PET-OMAD-S (machine-learned potential) predicts that CaMgAu2 [R-3m] has a frequency of the lowest Γ-point optical mode (negative values denote imaginary frequencies) of 67.50 cm⁻¹.

optPBE-vdW predicts that a neutral vacancy on the Ga sublattice (V$_{Ga}$) in GaBiO$_{3}$ [Pnma] (40-atom supercell, referenced to the pure elements) (remark: doubtful: it includes the strain energy of another functional's geometry) has a formation energy of 6.16 eV.

r²SCAN predicts that Al incorporated on the Si sublattice (Al$_{Si}$) in Sc$_{3}$SiC [Pm$\bar{3}$m] (site fraction 1/7) has a mean density of states in a window of roughly ±0.4 eV centred on E$_{F}$ of 0.402 states/eV per atom.

DD-r2SCANH gives Te incorporated on the Mg sublattice (Te$_{Mg}$) in lithium niobate-type magnesium titanium trioxide (site fraction 1/8) a calculated width of the largest electronic gap close to E$_{F}$ of 2.358 eV, a calculated energy of the lowest unoccupied state relative to the highest occupied state of 0.559 eV, a net spin magnetisation per cell of 2 μB and a maximum atom-resolved spin moment of 0.450 μB. Measurements on undoped MgTiO3 (geikielite, R-3) find a band gap of 3.7 eV.